LaY2IrO7 (space group Cmcm) by HISS (remark: doubtful) → theoretical band gap 1.75 eV
NiO4W(001) surface (space group P2_1/c, monoclinic), slab thickness = 7.5 Å by PBEsol+U (remark: doubtful: the cell's symmetry or starting geometry may have kept it from a lower structure) → electron affinity 4.76 eV
Mo2Te8TiW (space group P-6m2, hexagonal), neutral tungsten antisite on the molybdenum site (WMo), 48-atom supercell, referenced to the pure elements by hybrid DFT (HSE06) (remark: doubtful: it includes the strain energy of another functional's geometry) → formation energy 0.59 eV
PtRu (space group P4/nmm, tetragonal), neutral ruthenium antisite on the platinum site (RuPt), cell size N_atoms = 36 by DFT (r2SCAN) → mean outward shift of the defect site's first shell of neighbours -0.032 Å, largest shift of a host atom 0.054 Å
HfSSe3Zr (space group Cm, monoclinic), 2D slab, 2 layers thick by PET-OMat-S+D3(BJ) (machine-learned potential) → cleavage energy 0.44 J/m²
TbRuGa3 (space group Pm-3m), neutral Tb-on-Ru antisite, 30-atom cell by DFT-PBEsol → density of states within about 0.4 eV of the Fermi level 1.538 states/eV per atom, spin polarisation near the Fermi level -72.96 %, net spin moment of the cell 42.18 μB, largest spin moment on one atom 6.026 μB
Hf4N2SZn (space group P-6m2, hexagonal), oxygen atom occupying a nitrogen lattice site (ON), 1-in-8 replacement by r²SCAN+rVV10 → substitution energy -0.55 eV
NiSnSb2 (space group P3m1), (11-20) surface, 4.1 Å film by PBEsol+DMFT → largest lasting moment of a d shell in the paramagnet 0.053 μB, largest instantaneous moment of a d shell 0.965 μB, mass enhancement of the quasiparticles 1.087
N5Ti2W3 (space group P-6m2, hexagonal), neutral vacant tungsten site (VW) (site 1 of 2), 40-atom supercell, referenced to the pure elements by SCAN+rVV10 (remark: doubtful: it includes the strain energy of another functional's geometry) → formation energy 2.79 eV
Bi2F8Ni, neutral vacant fluorine site (VF) (next to 1 Ni) in a sheet, cell size N_atoms = 33 by hybrid DFT (HSE06) (remark: doubtful) → ionization energy 5.69 eV
Al6Sc2Y(10-10) surface (space group P6/mmm, hexagonal), slab thickness = 6.7 Å by HSE12s (remark: doubtful) → density of states within about 0.2 eV of the Fermi level 0.536 states/eV per atom
NbCo2B2 (space group Cmc21), (010) surface, 19.0 Å film by DFT-PBEsol → work function 4.54 eV
Co2Fe4MnNi (space group I4/mmm, tetragonal), neutral vacant nickel site (VNi), 32-atom supercell, referenced to the pure elements by BEEF-vdW (remark: doubtful: it includes the strain energy of another functional's geometry) → formation energy 1.48 eV
Sc3Co2In4 (space group P-6), neutral Co-on-Sc antisite, 27-atom cell by hybrid DFT (HSE06) → density of states within about 0.4 eV of the Fermi level 0.313 states/eV per atom, spin polarisation near the Fermi level -1.60 %, net spin moment of the cell 7.552 μB, largest spin moment on one atom 2.059 μB
Ba3Bi4Li4 (space group C2/m, monoclinic), neutral vacant bismuth site (VBi) (6-fold site), cell size N_atoms = 33 by HISS → density of states within about 0.4 eV of the Fermi level 0.131 states/eV per atom
Pb5Se3Te2(010) surface (space group Immm, orthorhombic), slab thickness = 9.4 Å by HISS+SOC → ionization energy 4.80 eV
F4MnZn(010) surface (space group P2_1/c, monoclinic), slab thickness = 7.2 Å by hybrid DFT (HSE06) (remark: not the ground state) → ionization energy 7.88 eV
AlBaFO4Sr2 (space group I4/mcm, tetragonal), zinc atom occupying an aluminum lattice site (ZnAl), 1-in-4 replacement by DFT (r2SCAN) → lattice constant a 6.890 Å, lattice constant c 11.33 Å, mean distance from the doped site to its 4 nearest neighbours 1.912 Å, change in volume per atom 0.831 %
LiNbO2 (space group P6_3/mmc, hexagonal), indium atom occupying a niobium lattice site (InNb), 1-in-8 replacement by DFT (r2SCAN) → lattice constant a 2.929 Å, lattice constant c 10.43 Å, mean distance from the doped site to its 6 nearest neighbours 2.200 Å, change in volume per atom 1.745 %
Ge3Sr5 (space group I4/mcm, tetragonal) by N12 → density of states within about 0.4 eV of the Fermi level 0.600 states/eV per atom
Mn4NbTi3 (space group Pmmm, orthorhombic) by DFT (r2SCAN) (remark: doubtful: the average over energy may be far from the value at the Fermi level itself, and can even change the other way) → density of states within about 0.4 eV of the Fermi level 1.015 states/eV per atom
FeNi6 (space group R-3), (10-11) surface, 4.1 Å film by hybrid DFT (HSE06) → theoretical band gap 0.00 eV
CaMgAuIn (space group C2/m) by rMS-RPBEl (remark: doubtful: it includes the strain energy of another functional's geometry) → formation energy -0.57 eV per atom
Sc3NbO (space group Pm-3m), neutral O vacancy, 40-atom cell, from the pure elements by DFT (r2SCAN) → formation energy 6.20 eV